crystal  system  method  remark  result
gas-phase reaction AlMe2(tBu) → AlHMe2 + Me2C=CH2  -  ωB97M-V//PBE0-D3(BJ)  this method missed its lab check  activation enthalpy at 298 K (one step) 127.2 kJ/mol; Gibbs energy of activation at 298 K and 1 bar (one step) 136 kJ/mol; Gibbs energy of activation at 500 K and 1 bar (one step) 141 kJ/mol; Gibbs energy of activation at 700 K and 1 bar (one step) 144 kJ/mol
gas-phase abstraction from TaI5 by atomic hydrogen to form TaI4 and HI  -  PW6B95-D3(BJ)//ωB97X-D3(BJ)  the same calculation in ωB97M-V missed its lab check on activation energies; strong spin-orbit coupling is left out  activation enthalpy at 298 K (from separated reactants, doublet path) -7.6 kJ/mol
gas-phase reaction IrHCl2 → IrCl + HCl  -  ωB97M-V//PBE0-D3(BJ) in PySCF  not checked against measurements; the saddle lies below the separated products  activation enthalpy at 298 K (one step) 120.0 kJ/mol
the gas-phase reaction Zr(OtBu)4 + NH3 → Zr(NH2)(OtBu)3 + tBuOH  -  ωB97M-V//PBE0-D3(BJ)  not checked against measurements; the saddle lies below the separated products; the barrier from the reactants' complex may be much higher  activation enthalpy at 298 K (one step, from separated reactants) 33.6 kJ/mol; Gibbs energy of activation at 298 K and 1 bar (one step, from separated reactants) 94 kJ/mol; Gibbs energy of activation at 500 K and 1 bar (one step, from separated reactants) 135 kJ/mol; Gibbs energy of activation at 700 K and 1 bar (one step, from separated reactants) 175 kJ/mol
gas-phase reaction MoO2HCl → MoO2 + HCl  -  PBE0-D3(BJ)  not checked against measurements; the saddle lies below the separated products; the products need a change of spin  activation enthalpy at 298 K (one step) 254.6 kJ/mol; activation entropy at 298 K and 1 bar (one step) 18 J/(mol K)
gas-phase reaction MoF6 + Si(CH3)(OSiH3)3 → Mo(CH3)F5 + SiF(OSiH3)3  second reactant: a molecular model of a methyl; surface modeled: a low-k organosilicate  PBE0-D3(BJ)//ωB97X-D3(BJ)  not checked against measurements  activation enthalpy at 298 K (from separated reactants, singlet path) 195.9 kJ/mol
gas-phase reaction RuO4 + SiH3NHSiH3 → RuO3(N(SiH3)2)(OH)  second reactant: a molecular model of an imide bridge; surface modeled: silicon nitride  PW6B95-D3(BJ)//ωB97X-D3(BJ)  not checked against measurements; spin-contaminated; part of the path wasn't followed, so the barrier may be higher  activation enthalpy at 298 K (from separated reactants, singlet path) 125.4 kJ/mol
gas-phase reaction Sn(OMe)4 + H2O → Sn(OH)(OMe)3 + MeOH  -  ωB97M(2)//PBE0-D3(BJ)  not checked against measurements; the saddle lies below the separated products; the reactants first form a complex; the barrier from the reactants' complex may be much higher  activation enthalpy at 298 K (one step, from separated reactants) -13.5 kJ/mol
gas-phase reaction MoCl5 + Si(OH)(NH2)3 → Mo(OSi(NH2)3)Cl4 + HCl  second reactant: a molecular model of a silanol on nitride; surface modeled: silicon nitride  r2SCAN-D4//ωB97X-D3(BJ)  not checked against measurements  activation enthalpy at 298 K (from separated reactants, doublet path) -26.7 kJ/mol
the gas-phase reaction InCp + NH3 → In(NH2) + CpH  -  ωB97M-V//PBE0-D3(BJ)  not checked against measurements; the saddle lies below the separated products; the barrier from the reactants' complex may be much higher  activation enthalpy at 298 K (one step, from separated reactants) 112.8 kJ/mol; Gibbs energy of activation at 298 K and 1 bar (one step, from separated reactants) 153 kJ/mol; Gibbs energy of activation at 500 K and 1 bar (one step, from separated reactants) 181 kJ/mol; Gibbs energy of activation at 700 K and 1 bar (one step, from separated reactants) 209 kJ/mol
gas-phase reaction Sn(OtBu)2 → Sn(OH)(OtBu) + Me2C=CH2  -  PBE0-D3(BJ)  not checked against measurements  activation enthalpy at 298 K (one step) 233.2 kJ/mol; activation entropy at 298 K and 1 bar (one step) 6 J/(mol K)
MoO2F2 + SiH3N(CH3)2 → MoO2(N(CH3)2)F + SiH3F metathesis in the gas phase  -  PW6B95-D3(BJ)//ωB97X-D3(BJ)  not checked against measurements  activation enthalpy at 298 K (from separated reactants, singlet path) -31.0 kJ/mol
the gas-phase protolysis Rh(Me-amd)(CO)2 + CH3OH → Rh(CH3O)(CO)2 + HMe-amd  HMe-amd: N,N'-dimethylacetamidine, Me-amd: N,N'-dimethylacetamidinate  r2SCAN-D4//ωB97X-D3(BJ)  the same calculation in ωB97M-V missed its lab check on activation energies; the saddle lies below the separated products  activation enthalpy at 298 K (from separated reactants, singlet path) 9.7 kJ/mol
gas-phase protolysis SiH3N(CH3)2 + N2H4 → SiH2(N(CH3)2)(NHNH2) + H2  -  ωB97M-V//ωB97X-D3(BJ)  this method missed its lab check on activation energies  activation enthalpy at 298 K (from separated reactants, singlet path) 131.0 kJ/mol
gas-phase reaction SbH2(NHtBu) → SbH2(NH2) + Me2C=CH2  -  PBE0-D3(BJ)  not checked against measurements  activation enthalpy at 298 K (one step) 259.5 kJ/mol; activation entropy at 298 K and 1 bar (one step) 8 J/(mol K)
gas-phase reaction BiH2(OMe) → BiH3 + HCHO  -  ωB97M-V//PBE0-D3(BJ)  not checked against measurements  activation enthalpy at 298 K (one step) 213.1 kJ/mol; Gibbs energy of activation at 298 K and 1 bar (one step) 214 kJ/mol; Gibbs energy of activation at 500 K and 1 bar (one step) 214 kJ/mol; Gibbs energy of activation at 700 K and 1 bar (one step) 214 kJ/mol